{"formula": "Cd7S4Se3", "sg": "R3m", "case": "neutral S vacancy (site 3 of 4), 42-atom cell, from the pure elements", "xc": "SevenNet-l3i5 (machine-learned potential)", "formation enthalpy [eV]": 2.7}
{"formula": "monoclinic W4MoS6Te4", "sg": "#8", "case": "two-dimensional crystal, thickness of 2 layers", "xc": "r²SCAN+D3(BJ)-ATM", "remark": "doubtful", "EA [eV]": 3.5}